Relaxed structures from a DFT study of an ordered monolayer of the alkyne C12H5F17 (R-C≡CH → RCC* + ½ H2, R = 1H,1H,2H,2H-perfluorodecyl) on bare Ru(0001)

They can include metastable forms, forms that only their symmetry keeps from distorting, and reference structures, such as a clean host or a free molecule. Many lattices were held, and may come from another functional. Learned potentials proposed many of the starting structures, and made any amorphous part.

A slab (24 C, 34 F, 8 H and 40 Ru atoms), relaxed in rev-vdW-DF2 with the first 20 atoms held:
106
Lattice="1.3485 11.6784 0 -5.394 0 0 0 0 42" pbc="T T F"
Ru -2.697 1.557 1
Ru 0 1.557 1
Ru -4.045 3.893 1
Ru -1.348 3.893 1
Ru -2.697 6.228 1
Ru 0 6.228 1
Ru -4.045 8.564 1
Ru -1.349 8.564 1
Ru -2.697 10.9 1
Ru 0 10.9 1
Ru -4.045 0.779 3.126
Ru -1.349 0.779 3.126
Ru -2.697 3.114 3.126
Ru 0 3.114 3.126
Ru -4.045 5.45 3.126
Ru -1.349 5.45 3.126
Ru -2.697 7.786 3.126
Ru 0 7.786 3.126
Ru -4.045 10.121 3.126
Ru -1.349 10.121 3.126
Ru -2.706 1.554 5.242
Ru -4.055 3.896 5.242
Ru -2.699 6.212 5.237
Ru -4.05 8.56 5.24
Ru -0.002 10.896 5.237
Ru -0.002 1.543 5.281
Ru -1.355 3.888 5.275
Ru 0.002 6.235 5.263
Ru -1.344 8.551 5.281
Ru -2.712 10.903 5.284
Ru -4.049 5.406 7.318
Ru -1.331 5.507 7.328
Ru -1.258 0.747 7.388
Ru -4.029 0.798 7.423
Ru -0.058 3.126 7.364
Ru -2.69 3.235 7.374
Ru -2.603 7.736 7.373
Ru 0.012 7.771 7.422
Ru -1.398 10.09 7.353
Ru -4.03 10.223 7.391
C -2.717 1.577 8.668
C -4.06 8.526 8.668
C -1.555 2.263 8.986
C -2.884 9.183 8.984
H 0.087 3.076 10.112
H -1.279 10.095 10.082
C -0.927 2.675 10.291
H -2.135 4.497 10.303
C -2.194 9.507 10.279
H -1.86 8.56 10.738
H -3.679 11.052 10.703
H -0.809 1.781 10.928
C -1.779 3.731 11.017
C -3.105 10.282 11.245
H -2.661 3.264 11.482
F 0.014 5.225 11.472
F -2.923 0.361 11.695
H -3.821 9.605 11.739
C -0.952 4.435 12.075
F -2.341 6.357 12.289
C -2.257 10.984 12.287
F -1.293 10.131 12.788
F -0.277 3.511 12.85
F -0.08 0.592 12.984
C -1.795 5.335 13.033
F -2.814 4.564 13.518
C -3.08 11.538 13.492
F 0.015 6.703 13.739
F -3.291 1.911 13.8
C -1.023 5.968 14.24
F -3.597 10.464 14.16
C -3.631 0.777 14.482
F -2.092 8.083 14.511
F -2.49 0.127 14.858
F -0.529 4.96 15.02
C -1.888 6.9 15.163
F -0.095 1.942 15.429
F -3.091 6.309 15.393
C -4.4 1.196 15.785
F -2.88 3.026 16.121
F -4.823 0.069 16.427
F 0.125 7.287 16.396
C -1.222 7.185 16.56
F -1.087 9.563 16.67
C -3.528 2.032 16.793
F -3.063 8.633 17.072
F -2.601 1.198 17.349
C -1.717 8.502 17.256
F 0.387 3.787 17.439
F -1.488 6.128 17.381
C -4.365 2.695 17.946
F 0.096 1.808 18.4
F -2.361 3.764 18.703
C -1.427 8.531 18.796
F -0.169 8.052 19.03
F -2.663 10.568 19.087
F -0.465 10.715 19.069
C -3.49 3.148 19.164
F -2.332 7.731 19.427
C -1.512 9.952 19.444
F -4.391 5.344 19.556
F -3.134 2.047 19.886
C -4.198 4.143 20.14
F 0.003 3.647 20.539
F -1.489 9.821 20.789
F -3.412 4.315 21.226

A slab (24 C, 34 F, 8 H and 40 Ru atoms), relaxed in rev-vdW-DF2 with the first 20 atoms held:
106
Lattice="1.3485 11.6784 0 -5.394 0 0 0 0 42" pbc="T T F"
Ru -2.697 1.557 1
Ru 0 1.557 1
Ru -4.045 3.893 1
Ru -1.348 3.893 1
Ru -2.697 6.228 1
Ru 0 6.228 1
Ru -4.045 8.564 1
Ru -1.349 8.564 1
Ru -2.697 10.9 1
Ru 0 10.9 1
Ru -4.045 0.779 3.126
Ru -1.349 0.779 3.126
Ru -2.697 3.114 3.126
Ru 0 3.114 3.126
Ru -4.045 5.45 3.126
Ru -1.349 5.45 3.126
Ru -2.697 7.786 3.126
Ru 0 7.786 3.126
Ru -4.045 10.121 3.126
Ru -1.349 10.121 3.126
Ru -2.684 1.539 5.247
Ru -4.057 3.896 5.236
Ru -2.7 10.91 5.243
Ru 0.003 10.9 5.242
Ru -0.009 1.564 5.268
Ru -1.342 3.888 5.275
Ru -2.705 6.224 5.288
Ru -0.013 6.231 5.262
Ru -4.048 8.572 5.266
Ru -1.358 8.579 5.272
Ru -4.036 0.768 7.302
Ru -2.613 3.082 7.342
Ru -2.7 7.787 7.343
Ru -0.01 7.783 7.347
Ru -1.339 0.86 7.406
Ru -0.004 3.094 7.413
Ru -1.429 5.452 7.396
Ru -4.054 5.571 7.391
Ru -3.991 10.059 7.403
Ru -1.382 10.087 7.385
C -4.065 3.912 8.609
C 0.045 11.058 8.678
C -2.84 4.469 8.992
C -0.059 9.754 9.074
H -0.9 8.168 10.209
H -2.594 2.273 10.313
H -1.138 4.496 10.316
C -2.237 4.423 10.376
C -0.309 9.08 10.389
H -3.754 8.099 10.585
C -2.672 3.102 11.038
H -2.586 5.284 10.969
H -0.935 9.764 10.991
C 0.941 8.69 11.202
H -3.726 3.169 11.35
H -3.923 9.576 11.59
F -0.572 2.287 11.811
F -0.146 6.689 11.85
F -2.873 0.576 12.202
C -1.826 2.718 12.228
C 0.458 7.834 12.361
F -2.807 6.819 12.706
C -2.481 1.575 13.068
F -1.621 3.793 13.062
F -0.504 8.53 13.065
C -3.867 7.359 13.393
F -0.675 0.106 13.524
F -3.605 2.099 13.642
F -4.553 5.109 13.666
F -3.424 8.458 14.068
C -1.571 0.921 14.166
C -4.405 6.263 14.385
F -1.657 10.747 14.571
F -0.885 1.9 14.82
F -0.232 6.677 14.841
C -2.349 0.069 15.233
F -2.429 5.237 15.234
C -3.536 5.918 15.644
F 0.97 10.479 15.797
F -3.266 0.866 15.852
F 0.392 4.057 16.031
F -3.148 7.066 16.265
C -0.088 11.132 16.361
F -1.161 9.019 16.534
C -4.315 5.034 16.69
F -0.966 0.49 17.114
F -2.693 3.34 17.145
F 0.191 5.834 17.35
C -0.837 10.11 17.289
C -3.387 4.347 17.753
F -1.987 10.687 17.75
F -4.362 8.857 18.071
F -2.501 5.273 18.223
F 0.169 3.019 18.512
C -0.015 9.605 18.524
F -1.468 7.714 18.882
C -4.166 3.749 18.973
F 0.47 10.66 19.239
F -2.965 1.677 19.264
C -0.837 8.72 19.523
F -4.629 4.771 19.748
C -3.318 2.815 19.899
F -1.753 9.463 20.181
F -2.201 3.451 20.318
F 0.02 8.191 20.426
F -4.064 2.489 20.977

A slab (24 C, 34 F, 8 H and 40 Ru atoms), relaxed in rev-vdW-DF2 with the first 20 atoms held:
106
Lattice="1.3485 11.6784 0 -5.394 0 0 0 0 42" pbc="T T F"
Ru -2.697 1.557 1
Ru 0 1.557 1
Ru -4.045 3.893 1
Ru -1.348 3.893 1
Ru -2.697 6.228 1
Ru 0 6.228 1
Ru -4.045 8.564 1
Ru -1.349 8.564 1
Ru -2.697 10.9 1
Ru 0 10.9 1
Ru -4.045 0.779 3.126
Ru -1.349 0.779 3.126
Ru -2.697 3.114 3.126
Ru 0 3.114 3.126
Ru -4.045 5.45 3.126
Ru -1.349 5.45 3.126
Ru -2.697 7.786 3.126
Ru 0 7.786 3.126
Ru -4.045 10.121 3.126
Ru -1.349 10.121 3.126
Ru 0.006 1.549 5.243
Ru -4.035 3.89 5.244
Ru -0.003 6.222 5.232
Ru -1.366 8.569 5.244
Ru -0.011 10.889 5.235
Ru -2.685 1.546 5.281
Ru -1.336 3.895 5.278
Ru -2.694 6.219 5.288
Ru -4.06 8.553 5.277
Ru -2.692 10.906 5.259
Ru -4.047 10.129 7.314
Ru -1.356 10.133 7.323
Ru -1.434 0.746 7.399
Ru -4.028 0.753 7.41
Ru -0.011 3.135 7.371
Ru -2.654 3.158 7.355
Ru -3.954 5.421 7.39
Ru -1.349 5.446 7.422
Ru -2.77 7.799 7.358
Ru -0.011 7.9 7.367
C -0.036 6.246 8.65
C 0.086 1.468 8.693
C -1.06 2.138 9.042
C -4.274 6.938 8.989
H -3.772 9.45 10.063
H -2.534 3.194 10.188
H -2.563 7.196 10.246
C -3.66 7.276 10.321
C -1.668 2.531 10.355
H -0.02 3.931 10.671
H -2.058 1.622 10.849
C -4.031 8.684 10.82
H 0.287 8.763 11.034
H -3.989 6.528 11.059
C -0.639 3.235 11.262
H 0.032 2.502 11.742
F -1.994 5.124 11.714
F -1.885 8.914 11.793
F -2.928 11.336 11.953
C -3.243 8.975 12.078
C -1.359 4.044 12.32
C -3.506 10.366 12.739
F -4.733 5.166 12.843
F 0.54 10.597 12.758
F -2.339 3.281 12.922
F -3.503 8.009 13.029
C -0.446 4.62 13.441
F -0.945 6.932 13.716
F -3.368 0.998 14.124
F -0.037 3.575 14.221
F -1.682 9.963 14.202
C -2.948 10.47 14.204
C -1.122 5.726 14.334
F -2.455 5.463 14.414
F -0.113 0.772 14.697
C -4.259 0.23 14.821
F -3.737 9.704 15.013
F -4.6 5.767 15.741
C -0.565 5.822 15.795
F -0.276 8.179 16.024
C -3.835 0.238 16.337
F -2.314 7.354 16.348
F -2.394 2.143 16.41
F -1.031 4.752 16.504
C -0.981 7.136 16.549
F -1.343 11.183 16.465
F -4.583 2.491 16.587
C -3.56 1.66 16.936
F -3.482 11.335 17.069
C -0.708 7.089 18.094
F 0.544 6.586 18.305
F -1.937 9.119 18.383
F 0.286 9.235 18.435
C -3.438 1.665 18.5
F -3.556 4.06 18.586
F -1.623 6.261 18.679
F -1.569 3.144 18.825
C -0.796 8.487 18.793
F -2.603 0.658 18.897
F -4.67 1.458 19.041
C -2.883 3.002 19.093
F -3.048 2.984 20.435
C -0.83 8.433 20.355
F 0.205 7.7 20.828
F -1.988 7.902 20.801
F -0.725 9.694 20.832

A slab (12 C, 17 F, 4 H and 24 Ru atoms), relaxed in rev-vdW-DF2 with the first 12 atoms held:
57
Lattice="-1.3485 7.007 0 -5.394 0 0 0 0 42" pbc="T T F"
Ru -5.394 1.557 1
Ru -2.697 1.557 1
Ru -4.045 3.893 1
Ru -1.349 3.893 1
Ru -5.394 6.228 1
Ru -2.697 6.228 1
Ru -4.045 0.779 3.126
Ru -1.349 0.779 3.126
Ru -5.394 3.114 3.126
Ru -2.697 3.114 3.126
Ru -4.045 5.45 3.126
Ru -1.349 5.45 3.126
Ru -5.403 1.555 5.234
Ru -5.403 6.223 5.23
Ru -2.7 1.543 5.277
Ru -4.044 3.874 5.251
Ru -1.346 3.899 5.268
Ru -2.689 6.216 5.289
Ru -5.399 3.053 7.318
Ru -2.674 3.162 7.335
Ru -1.422 0.767 7.38
Ru -4.044 0.893 7.373
Ru -3.939 5.388 7.383
Ru -1.329 5.444 7.427
C -5.362 6.225 8.623
C -4.225 6.955 8.986
H -1.977 2.368 9.834
C -2.356 0.285 10.367
H -2.654 6.964 10.443
C -2.449 1.792 10.656
H -3.5 2.114 10.729
H -4.283 6.728 11.12
F -6.215 4.312 11.456
F -0.398 1.782 11.856
C -1.731 2.157 11.932
F -2.986 4.192 11.938
C -1.75 3.689 12.255
F -2.283 1.484 13.004
F -1.744 6.326 13.172
C -1.453 4.021 13.753
F -5.119 5.67 13.821
C -1.065 5.516 14.037
F -5.809 3.243 14.173
F -2.573 3.706 14.469
F -4.514 1.063 14.898
C -1.419 5.952 15.502
F -2.769 6.121 15.554
C -4.764 0.271 15.98
F -1.256 1.682 16.387
F -1.065 4.951 16.359
F -4.929 6.949 16.567
F -4.157 3.007 16.861
C -5.599 1.089 17.018
C -4.794 2.214 17.753
F -0.678 0.232 17.974
F -5.662 2.968 18.465
F -3.884 1.69 18.601

A slab (12 C, 17 F, 4 H and 24 Ru atoms), relaxed in rev-vdW-DF2 with the first 12 atoms held:
57
Lattice="-1.3485 7.007 0 -5.394 0 0 0 0 42" pbc="T T F"
Ru -5.394 1.557 1
Ru -2.697 1.557 1
Ru -4.045 3.893 1
Ru -1.349 3.893 1
Ru -5.394 6.228 1
Ru -2.697 6.228 1
Ru -4.045 0.779 3.126
Ru -1.349 0.779 3.126
Ru -5.394 3.114 3.126
Ru -2.697 3.114 3.126
Ru -4.045 5.45 3.126
Ru -1.349 5.45 3.126
Ru -5.402 1.544 5.25
Ru -4.037 3.881 5.235
Ru -2.686 6.23 5.245
Ru -2.691 1.556 5.26
Ru -1.35 3.881 5.287
Ru -5.379 6.216 5.278
Ru -4.061 0.771 7.322
Ru -1.352 0.789 7.329
Ru -5.495 3.081 7.394
Ru -2.703 3.084 7.433
Ru -4.045 5.538 7.366
Ru -1.29 5.46 7.367
C -4.027 3.878 8.656
C -5.184 4.565 8.994
H -4.513 6.801 10.11
H -1.369 5.422 10.176
C -5.745 5.021 10.317
C -4.836 6.111 10.912
H -5.829 4.155 10.996
F -5.312 0.555 11.414
H -3.929 5.67 11.357
F -2.758 1.765 11.533
C -5.548 6.932 11.961
C -3.304 1.046 12.57
F -4.626 3.019 12.742
F -6.004 6.122 12.982
F -2.285 0.447 13.256
C -4.034 2.055 13.521
F -1.922 3.103 13.881
F -4.996 1.406 14.232
F -3.416 5.1 14.309
C -3.071 2.763 14.535
C -3.684 4.067 15.159
F -5.034 3.919 15.257
F -2.777 1.884 15.535
F -2.467 6.687 16.289
F -1.798 4.179 16.634
C -3.138 4.424 16.586
F -4.637 6.289 16.603
C -3.371 5.924 16.967
F -3.763 3.625 17.5
C -3.209 6.247 18.487
F -1.893 0.583 18.648
F -2.025 5.781 18.947
F -4.21 5.703 19.21

A slab (12 C, 17 F, 4 H and 24 Ru atoms), relaxed in rev-vdW-DF2 with the first 12 atoms held:
57
Lattice="-1.3485 7.007 0 -5.394 0 0 0 0 42" pbc="T T F"
Ru -5.394 1.557 1
Ru -2.697 1.557 1
Ru -4.045 3.893 1
Ru -1.349 3.893 1
Ru -5.394 6.228 1
Ru -2.697 6.228 1
Ru -4.045 0.779 3.126
Ru -1.349 0.779 3.126
Ru -5.394 3.114 3.126
Ru -2.697 3.114 3.126
Ru -4.045 5.45 3.126
Ru -1.349 5.45 3.126
Ru -4.044 3.909 5.24
Ru -1.345 3.894 5.235
Ru -5.386 1.565 5.264
Ru -2.701 1.563 5.275
Ru -5.407 6.229 5.27
Ru -2.683 6.224 5.268
Ru -4.059 0.72 7.344
Ru -4.047 5.481 7.316
Ru -1.339 0.796 7.37
Ru -2.772 3.048 7.383
Ru -5.323 3.052 7.382
Ru -1.351 5.508 7.427
C -1.361 3.955 8.615
C -1.338 2.63 9.015
H -1.944 1.108 10.407
C -1.342 2.032 10.401
H -5.709 1.717 10.664
H -2.726 3.598 11.036
F -5.51 4.581 11.054
C -1.903 3 11.46
C -0.847 3.928 12.031
F -2.397 5.715 12.239
H -2.309 2.434 12.313
F -5.465 6.899 12.569
F -5.324 3.189 12.76
C -1.464 5.014 12.967
C -5.865 6.066 13.581
F -2.112 4.35 13.973
F -4.769 5.423 14.078
F -0.818 0.602 14.25
F -3.566 1.721 14.39
C -6.475 6.933 14.74
C -4.14 0.972 15.376
F -5.496 2.914 15.666
F -1.486 6.096 15.737
F -3.158 0.294 16.034
C -4.839 1.958 16.386
F -2.771 3.13 16.637
F -0.355 1.277 17.141
F -4.702 4.903 17.327
C -3.834 2.662 17.358
C -4.43 3.871 18.15
F -3.392 1.755 18.273
F -5.563 3.509 18.793
F -3.518 4.277 19.062

A slab (12 C, 17 F, 4 H and 28 Ru atoms), relaxed in rev-vdW-DF2 with the first 14 atoms held:
61
Lattice="-5.394 -4.6713 0 1.3485 -7.007 0 0 0 42" pbc="T T F"
Ru -4.045 -10.121 1
Ru -2.697 -7.786 1
Ru 0 -7.786 1
Ru -4.045 -5.45 1
Ru -1.348 -5.45 1
Ru -2.697 -3.114 1
Ru 0 -3.114 1
Ru -4.045 -8.564 3.126
Ru -1.348 -8.564 3.126
Ru -2.697 -6.228 3.126
Ru 0 -6.228 3.126
Ru -4.045 -3.893 3.126
Ru -1.348 -3.893 3.126
Ru 0 -1.557 3.126
Ru 0.013 -7.795 5.235
Ru -4.029 -10.116 5.253
Ru -2.689 -7.779 5.279
Ru -4.059 -5.455 5.28
Ru -1.34 -5.461 5.287
Ru -2.693 -3.124 5.254
Ru 0.007 -3.101 5.271
Ru -4.086 -8.562 7.344
Ru -4.003 -3.871 7.325
Ru -1.366 -3.902 7.332
Ru -1.446 -8.595 7.381
Ru -2.671 -6.231 7.403
Ru 0.004 -6.123 7.377
Ru 0.047 -1.593 7.447
C 0.024 -7.781 8.608
C -1.146 -7.117 8.992
F -2.155 -9.773 10.384
C -1.617 -6.764 10.384
H -2.695 -6.532 10.393
H -1.102 -5.827 10.668
H -0.27 -8.222 11.296
C -2.249 -8.981 11.514
C -1.282 -7.815 11.457
F -3.563 -8.545 11.589
F -4.625 -4.721 11.853
H -1.294 -7.332 12.445
F -2.107 -3.477 12.589
C -1.996 -9.902 12.746
C -4.375 -4.039 13.01
F -4.198 -10.487 13.441
F -3.134 -6.037 13.455
F -1.975 -9.111 13.865
F -0.617 -1.429 13.989
C -3.868 -5.074 14.093
F -4.571 -8.097 14.745
C -5.029 -5.766 14.877
F -3.068 -4.446 14.997
C -4.598 -7.068 15.639
F -0.131 -0.2 15.78
F -3.343 -6.898 16.152
F -0.591 -5.095 16.362
F -1.462 -2.557 16.421
C -0.17 -2.773 16.814
C -0.061 -4.261 17.28
F -4.159 -9.266 17.488
F 0.108 -1.977 17.884
F -0.741 -4.41 18.437

A slab (12 C, 17 F, 4 H and 28 Ru atoms), relaxed in rev-vdW-DF2 with the first 14 atoms held:
61
Lattice="-5.394 -4.6713 0 1.3485 -7.007 0 0 0 42" pbc="T T F"
Ru -4.045 -10.121 1
Ru -2.697 -7.786 1
Ru 0 -7.786 1
Ru -4.045 -5.45 1
Ru -1.348 -5.45 1
Ru -2.697 -3.114 1
Ru 0 -3.114 1
Ru -4.045 -8.564 3.126
Ru -1.348 -8.564 3.126
Ru -2.697 -6.228 3.126
Ru 0 -6.228 3.126
Ru -4.045 -3.893 3.126
Ru -1.348 -3.893 3.126
Ru 0 -1.557 3.126
Ru -2.694 -7.774 5.237
Ru -4.04 -10.11 5.286
Ru 0.004 -7.782 5.253
Ru -4.033 -5.461 5.279
Ru -1.357 -5.455 5.269
Ru -2.702 -3.11 5.279
Ru -0.007 -3.107 5.255
Ru 0.014 -6.246 7.33
Ru -1.327 -3.928 7.345
Ru -0.047 -1.545 7.326
Ru -4.126 -8.62 7.396
Ru -1.278 -8.639 7.395
Ru -2.688 -6.166 7.436
Ru -4.047 -3.885 7.373
C -2.705 -7.724 8.625
C -2.705 -9.048 9.036
H -4.915 -4.495 9.786
C -2.631 -9.64 10.423
C -3.615 -10.796 10.639
H -2.949 -2.998 10.575
H 0.74 -5.756 10.698
F -0.467 -1.767 11.038
H -2.808 -8.842 11.162
F -3.389 -5.168 11.768
C -4.639 -4.575 11.887
C -0.255 -1.049 12.193
F -0.099 -7.489 12.558
F -4.368 -7.663 12.723
F -3.254 -10.752 12.987
F -1.89 -3.131 13.11
C 0.219 -2.05 13.309
F -0.379 -5.079 13.893
C -0.953 -2.78 14.041
F -4.455 -6.05 14.245
C -0.511 -4.075 14.806
F -1.508 -1.911 14.934
F -1.924 -6.77 15.23
F 0.699 -3.856 15.4
F -2.803 -4.265 15.475
C -1.536 -4.519 15.914
C -1.432 -6.039 16.269
F -0.115 -6.354 16.461
F -1.307 -3.783 17.04
C -2.218 -6.477 17.547
F -3.513 -6.095 17.46
F -2.167 -7.826 17.642
F -1.675 -5.947 18.662

A slab (12 C, 17 F, 4 H and 28 Ru atoms), relaxed in rev-vdW-DF2 with the first 14 atoms held:
61
Lattice="-5.394 -4.6713 0 1.3485 -7.007 0 0 0 42" pbc="T T F"
Ru -4.045 -10.121 1
Ru -2.697 -7.786 1
Ru 0 -7.786 1
Ru -4.045 -5.45 1
Ru -1.348 -5.45 1
Ru -2.697 -3.114 1
Ru 0 -3.114 1
Ru -4.045 -8.564 3.126
Ru -1.348 -8.564 3.126
Ru -2.697 -6.228 3.126
Ru 0 -6.228 3.126
Ru -4.045 -3.893 3.126
Ru -1.348 -3.893 3.126
Ru 0 -1.557 3.126
Ru -4.057 -5.439 5.247
Ru -1.344 -5.438 5.236
Ru -4.043 -10.117 5.256
Ru -2.689 -7.779 5.283
Ru -0.004 -7.781 5.281
Ru -2.683 -3.124 5.284
Ru -0.011 -3.12 5.267
Ru -4.026 -8.584 7.329
Ru -4.09 -3.873 7.33
Ru 0.027 -1.595 7.343
Ru -1.357 -8.55 7.391
Ru -2.776 -6.275 7.364
Ru 0.082 -6.306 7.409
Ru -1.337 -3.841 7.442
C -1.36 -5.415 8.627
C -1.384 -6.756 8.998
H -3.711 -7.345 9.979
H -1.4 -8.49 10.293
C -1.577 -7.403 10.35
C -3.018 -7.127 10.812
H -0.844 -6.985 11.063
H -3.146 -6.061 11.069
F -0.315 -3.181 11.246
F -3.327 -9.317 11.719
C -3.45 -7.961 11.994
C 0.452 -3.041 12.378
F -5.054 -6.414 12.804
F -0.527 -5.164 12.87
F -2.666 -7.694 13.094
F -2.164 -2.756 13.308
C -0.138 -3.996 13.476
F -3.037 -5.064 14.071
C -1.369 -3.384 14.224
F 0.82 -4.283 14.397
C -2.242 -4.437 14.986
F -0.909 -2.47 15.126
F -3.949 -11.569 15.411
F -1.428 -5.362 15.572
F -2.234 -9.578 15.677
C -3.151 -3.795 16.099
C -4.406 -4.666 16.436
F -4.015 -5.971 16.566
F -2.404 -3.631 17.229
C -3.81 -11.272 17.744
F -4.114 -9.954 17.728
F 0.436 -7.311 17.819
F -4.416 -4.533 18.839
